* Na<sub>2</sub>ZnSiO<sub>4</sub> (100) (Pc, monoclinic): r2SCAN+rVV10 surface energy 1.02 J/m2
* YRuO4 (Pc), (011) surface: DFT (r2SCAN) (remark: may be polar) surface energy 1.33 J/m2
* SrCoRuO<sub>5</sub> (110) (C2/c, monoclinic): DFT (r2SCAN) surface energy 0.95 J/m2
* Bi<sub>3</sub>SbTe<sub>6</sub> (40-1) (Cm, monoclinic): r2SCAN+D4 surface energy 0.30 J/m2
* alpha-GeTe (12-32) (R3m, rhombohedral): r2SCAN+rVV10 surface energy 0.45 J/m2
* Sm3Si6N11 (P4bm), (111) surface: DFT (r2SCAN) surface energy 1.91 J/m2
* CuSi (110) (Immm, orthorhombic): DFT-PBEsol surface energy 1.04 J/m2
* Mg<sub>5</sub>ZrPd<sub>6</sub> (123) (Immm, orthorhombic): DFT (r2SCAN) surface energy 1.23 J/m2
* hexagonal ReB<sub>2</sub> (10-11): DFT (r2SCAN) surface energy 3.93 J/m2
* LaThSb<sub>2</sub>Te<sub>2</sub> (001) (P4/nmm, tetragonal): r2SCAN+rVV10 surface energy 0.47 J/m2
* Bi3TiNbO9 (P21), (112) surface: DFT (r2SCAN) surface energy 0.84 J/m2
* Ca5Si3 (I4/mcm), (001) surface: DFT-PBEsol surface energy 0.90 J/m2